Computed values

| crystal | space group | case | theory | remark | result | lab value |
|---|---|---|---|---|---|---|
| Ag2CdZrS4 | I-42m | -1% (100) biaxial strain | HSE06 hybrid DFT | - | cell volume per atom 24.8 Å^3/atom | - |
| LaZrCu2Sb2 | P-3m1 | - | r2SCAN meta-GGA | - | cell volume per atom 21.8 Å^3/atom | - |
| MgGa2Se3Te | P1 | +1.5% uniaxial strain along [010] | r2SCAN meta-GGA | - | a 5.824 Å; b 6.035 Å; lattice constant c 6.803 Å; mass density 4.553 g/cm³; mean distance to the closest neighbouring atom 2.478 Å; minimum first-shell distance around Se 2.425 Å | - |
| hexagonal InGaO3 | - | +1.6% (11-20) biaxial strain | HSE06 hybrid DFT | - | computed VBM–CBM gap 3.08 eV | unstrained InGaO3 (β-Ga2O3 type, C2/m): band gap = 3.3 eV (approximate) |
| CaTeO4 | P2/c | - | DFT (PBEsol) | - | lowest zone-center optical phonon frequency (negative if imaginary) 89.99 cm^-1; average high-frequency dielectric constant 3.901; n∞ (orientational average) 1.975 | - |
| K6Au2IBr3 | C2 | - | rev-vdW-DF2 | - | computed minimum vertical band gap 3.316 eV | - |
| B2NP | P-4m2 | -1.5% (110) biaxial strain | r2SCAN meta-GGA | - | cell volume per atom 8.4 Å^3/atom | - |
| Li2GeO3 | Cc | - | optB88-vdW | - | formation energy per atom -2.08 eV per atom | - |
| YPt6Sb | P4/mmm | - | HISS | - | density of states within about 0.2 eV of the Fermi energy 0.228 states/eV per atom | - |
| BaZnGe | P4/nmm | - | r2SCAN meta-GGA | - | a 4.558 Å; lattice constant c 7.659 Å; mass density 5.746 g/cm³; mean distance to the closest neighbouring atom 2.900 Å; average distance between Zn and its 4 nearest neighbours 2.695 Å | - |
| HfZrNiS4 | Cm | - | WC | doubtful: the gap is so narrow that the bands may be crossed or inverted | computed VBM–CBM gap 0.07 eV | - |
| Re3Si | Pm-3n | - | r2SCAN meta-GGA | without LO-TO splitting | maximum zone-center phonon frequency (no LO-TO splitting) 305 cm^-1 | - |
| Ga3AlNAs3 | Pmm2 | in the unit cell of Ga3AlNP3 | r2SCAN meta-GGA | - | mean distance to the closest neighbouring atom 2.231 Å; average As-site bond length (4 nearest neighbors) 2.343 Å | - |
| CdGe4Te5 | I4/mmm | in the unit cell of CdSn4Te5 | r2SCAN meta-GGA | - | lowest zone-center optical phonon frequency (negative if imaginary) -126.7 cm^-1 | - |
| Sn3Ge2Si | P3m1 | - | DFT-LDA | - | formation energy per atom 0.08 eV per atom | - |
| tetragonal HfO2 | - | - | N12-SX | - | computed VBM–CBM gap 6.62 eV | HfO2 (monoclinic, P21/c): band gap = 6.0 eV (approximate) |
| MgAg2SnSe4 | I-42m | +1% biaxial strain in (100), no Poisson relaxation | HSE06 hybrid DFT | - | computed minimum vertical band gap 1.029 eV; E_strained − E_unstrained 1.661 meV atom⁻¹; ⟨σ∥⟩ (tension positive) 0.943 GPa | - |
| Sc2Ag2AlIn | Pm | - | r2SCAN meta-GGA | - | computed VBM–CBM gap 0.00 eV | - |
| LiLuRuH6 | F-43m | - | DFT (PBEsol) | without LO-TO splitting | maximum zone-center phonon frequency (no LO-TO splitting) 1900 cm^-1 | - |
| MnPt5 | Cmmm | +1% (010) biaxial strain | PET-OMat-S (machine-learned potential) | without LO-TO splitting | maximum zone-center phonon frequency (no LO-TO splitting) 198 cm^-1 | - |
| AgBa2ReO6 | Fm-3m | - | HSE06 hybrid DFT | - | cell volume per atom 15.1 Å^3/atom | - |
| Cu2MgCl4 | P-42m | - | PBEsol0 | - | computed VBM–CBM gap 4.08 eV | - |
| InAl2GaO6 | Cm | - | GW (G0W0 from HSE06) | - | computed VBM–CBM gap 5.61 eV | - |
| BaCaLa2Ir | P4/mmm | - | PET-OMAD-S (machine-learned potential) | - | lowest zone-center optical phonon frequency (negative if imaginary) 48.93 cm^-1 | - |